DFT results

formula & space group & theory & remark & RbAu–LiAu mixing energy (Pm-3m endmembers as reference) [meV per atom] \\
\hline
trigonal RbLi₂Au₃ & No. 164 & GGA-PBEsol & doubtful: it includes the strain energy of another functional's geometry & 74.45 \\